PBE predicts that RuIr [P6̄m2] has a formation energy per atom of 0.0 eV/atom.